Calculated properties

* Ti2VO6 (010) in Pnnm, 9.9 Å thin film: hybrid DFT (HSE06) EA 4.5 eV
* KCN (010) in Cc, 10.9 Å thin film: DFT (r2SCAN) EA 0.6 eV
* HfTe4 (110) in P4/mcc, 9.2 Å thin film: hybrid DFT (HSE06) EA 4.5 eV
* InAl2P2As in Cm, (010) surface, 4.0 Å film: DFT (r2SCAN) EA 3.6 eV
* AgGaSTe (010) in Cc, 4.2 Å thin film: mBEEF EA 3.7 eV
* RbY2TlS4 (11-20) in P-6m2, 8.0 Å thin film: DFT-PBEsol EA 2.3 eV
* PtSSe in P-3m1, freestanding sheet, 4-layer slab: optB88-vdW EA 5.2 eV
* Sr2CN2F2 (11-20) in P-3m1, 8.0 Å thin film: DFT-PBEsol EA 1.2 eV
* MnCoB2 (010) in Pmc2_1, 4.0 Å thin film: hybrid DFT (HSE06) (remark: doubtful) EA 4.3 eV
* SrMg2CrN4 (010) in Pmn2_1, 11.2 Å thin film: r2SCAN+rVV10 EA 2.7 eV
* NbAsO5 (100) in P4/n, 13.2 Å thin film: optB86b-vdW EA 5.4 eV
* CsAgBr2 in P4/nmm, (100) surface, 10.4 Å film: DFT-PBEsol EA 3.2 eV
* CsAuC2 in P4/mmm, (110) surface, 13.4 Å film: optB88-vdW EA 2.9 eV
* Rb2AgNbS4, thin (010)-oriented layer, ~14 Å thick: DFT (r2SCAN) EA 3.2 eV
* LaAuS2 (001) in Pmma, 17.3 Å thin film: HISS EA 3.8 eV
* CdGeO3 (001) in C2/c, 7.9 Å thin film: DFT-PBEsol EA 5.6 eV
* Mg2Ga2S2Se3 in P-3m1, freestanding sheet, 2-layer slab: DFT (LDA) EA 4.5 eV
* K2NiF4-type Ca2SiO4 (001) in I4/mmm, 5.8 Å thin film: hybrid DFT (HSE06) EA 0.8 eV
* Ge3C2 (110) in Imm2, 8.1 Å thin film: DFT (r2SCAN) EA 4.6 eV
* ordered GeSe0.5Te0.5 in Pmc2_1, freestanding sheet, 2-layer slab: rev-vdW-DF2 (remark: doubtful: the cells may differ in a second way, such as a distortion that only some of them made, so their differences needn't come from the stated change) EA 4.0 eV
* ordered In2S1.5Se1.5 in Pm, freestanding sheet, 2-layer slab: r2SCAN+D3(BJ)-ATM+SOC (remark: doubtful) EA 4.4 eV
* Hf3S3Se2Te in R3, sheet, 2 layers: DFT (LDA) (remark: doubtful) EA 5.3 eV
* Sc2S3 (10-10) in R-3c, 7.4 Å thin film: DFT-PBEsol EA 4.6 eV
* elpasolite Rb2NaCrF6 (110), 11.9 Å thin film: r2SCAN+rVV10 EA 2.4 eV